Computed values

Q: What does HISS give for AlPd6Hf (P4/mmm)?
A: The density of states within about 0.4 eV of the Fermi level is 0.188 states/eV per atom.

Q: What does rMS-RPBEl give for RuW2Ta2 (I4/mmm)?
A: The density of states within about 0.4 eV of the Fermi level is 0.714 states/eV per atom.

Q: What does r2SCAN+rVV10 give for a neutral Se vacancy (next to 2 Mo and 1 Ti) in WTiMo2Se8 (Pmm2) (24-atom cell)?
A: The density of states within about 0.4 eV of the Fermi level is 0.228 states/eV per atom.

Q: What does r2SCAN meta-GGA give for a neutral carbon interstitial defect (C_i) in Sn2Ni2ScLa (C2/m) (24-atom simulation cell)?
A: The density of states within about 0.4 eV of the Fermi level is 0.530 states/eV per atom.